DFT results

| Compound | Symmetry | System | Theory | Remark | Result |
|---|---|---|---|---|---|
| ScGaAl$_2$O$_6$ | C2/c, monoclinic | electrons as charge carriers | HSE06 + SOC | - | Seebeck coefficient at 600 K (doping 1e+18 per cm³) -475 μV/K; Seebeck coefficient at 600 K (doping 1e+19 per cm³) -281 μV/K; Seebeck coefficient at 600 K (doping 1e+20 per cm³) -117 μV/K; Seebeck coefficient at 600 K (doping 1e+21 per cm³) -56 μV/K |
| Zn$_3$BeTe$_4$ | I-42m, tetragonal | hole-type charge carriers | r2SCAN + SOC | - | Seebeck coefficient at 600 K (doping 1e+18 per cm³) 549 μV/K; Seebeck coefficient at 600 K (doping 1e+19 per cm³) 352 μV/K; Seebeck coefficient at 600 K (doping 1e+20 per cm³) 171 μV/K; Seebeck coefficient at 600 K (doping 1e+21 per cm³) 58 μV/K |
| Ba$_6$Sc$_2$W$_3$O$_{18}$ | R-3m, rhombohedral | electrons as charge carriers | r2SCAN + SOC | - | Seebeck coefficient at 600 K (doping 1e+18 per cm³) -764 μV/K; Seebeck coefficient at 600 K (doping 1e+19 per cm³) -566 μV/K; Seebeck coefficient at 600 K (doping 1e+20 per cm³) -367 μV/K; Seebeck coefficient at 600 K (doping 1e+21 per cm³) -163 μV/K |
| Rb$_2$SnAs$_2$ | Ibam, orthorhombic | hole-type charge carriers | r2SCAN + SOC | The undoped crystal's own electrons and holes change the coefficient by 10 μV/K or more up to 10¹⁸ per cm³ at 900 K, and the second set's often at heavier doping and lower temperature too. Those values hang on the gap, and on giving electrons and holes the same relaxation time. r2SCAN usually makes a gap too narrow. HSE06 gives these bands a gap of 1.59 eV | Seebeck coefficient at 600 K (doping 1e+18 per cm³) 655 μV/K; Seebeck coefficient at 600 K (doping 1e+19 per cm³) 457 μV/K; Seebeck coefficient at 600 K (doping 1e+20 per cm³) 265 μV/K; Seebeck coefficient at 600 K (doping 1e+21 per cm³) 107 μV/K |
| diarsenic trisulfide | C2/m, monoclinic | electrons as charge carriers | r2SCAN + SOC | The undoped crystal's own electrons and holes change the coefficient by 10 μV/K or more up to 10¹⁸ per cm³ at 900 K, and the second set's often at heavier doping and lower temperature too. Those values hang on the gap, and on giving electrons and holes the same relaxation time. r2SCAN usually makes a gap too narrow. HSE06 gives these bands a gap of 1.42 eV | Seebeck coefficient at 600 K (doping 1e+18 per cm³) -637 μV/K; Seebeck coefficient at 600 K (doping 1e+19 per cm³) -439 μV/K; Seebeck coefficient at 600 K (doping 1e+20 per cm³) -243 μV/K; Seebeck coefficient at 600 K (doping 1e+21 per cm³) -57 μV/K |
| MgZnTe2 | R3m | electrons | HSE06 + SOC | - | Seebeck coefficient at 600 K (doping 1e+18 per cm³) -342 μV/K; Seebeck coefficient at 600 K (doping 1e+19 per cm³) -161 μV/K; Seebeck coefficient at 600 K (doping 1e+20 per cm³) -55 μV/K |
| ZrSnTe | P4/nmm, tetragonal | hole-type charge carriers | HSE06 + SOC | - | Seebeck coefficient at 600 K (doping 1e+18 per cm³) 16 μV/K; Seebeck coefficient at 600 K (doping 1e+19 per cm³) 18 μV/K; Seebeck coefficient at 600 K (doping 1e+20 per cm³) 29 μV/K; Seebeck coefficient at 600 K (doping 1e+21 per cm³) 52 μV/K |
| LaAl$_3$O$_6$ | C2/c, monoclinic | hole-type charge carriers | HSE06 + SOC | - | Seebeck coefficient at 600 K (doping 1e+18 per cm³) 731 μV/K; Seebeck coefficient at 600 K (doping 1e+19 per cm³) 532 μV/K; Seebeck coefficient at 600 K (doping 1e+20 per cm³) 336 μV/K; Seebeck coefficient at 600 K (doping 1e+21 per cm³) 149 μV/K |
| α-quartz beryllium difluoride | - | hole-type charge carriers | r2SCAN + SOC | The holes are so heavy that they may hop rather than move in bands, which the calculation assumes | Seebeck coefficient at 600 K (doping 1e+18 per cm³) 902 μV/K; Seebeck coefficient at 600 K (doping 1e+19 per cm³) 704 μV/K; Seebeck coefficient at 600 K (doping 1e+20 per cm³) 506 μV/K; Seebeck coefficient at 600 K (doping 1e+21 per cm³) 307 μV/K |
| Ba2PrSbO6 | R-3 | electrons | r2SCAN + SOC | - | Seebeck coefficient at 600 K (doping 1e+18 per cm³) -612 μV/K; Seebeck coefficient at 600 K (doping 1e+19 per cm³) -414 μV/K; Seebeck coefficient at 600 K (doping 1e+20 per cm³) -223 μV/K; Seebeck coefficient at 600 K (doping 1e+21 per cm³) -75 μV/K |
| caesium metaborate | R-3c, rhombohedral | electrons as charge carriers | HSE06 + SOC | - | Seebeck coefficient at 600 K (doping 1e+18 per cm³) -499 μV/K; Seebeck coefficient at 600 K (doping 1e+19 per cm³) -303 μV/K; Seebeck coefficient at 600 K (doping 1e+20 per cm³) -128 μV/K |
| Sr$_6$CdSn(BO$_3$)$_6$ | R-3, rhombohedral | hole-type charge carriers | HSE06 + SOC | The holes are so heavy that they may hop rather than move in bands, which the calculation assumes | Seebeck coefficient at 600 K (doping 1e+18 per cm³) 820 μV/K; Seebeck coefficient at 600 K (doping 1e+19 per cm³) 621 μV/K; Seebeck coefficient at 600 K (doping 1e+20 per cm³) 423 μV/K; Seebeck coefficient at 600 K (doping 1e+21 per cm³) 222 μV/K |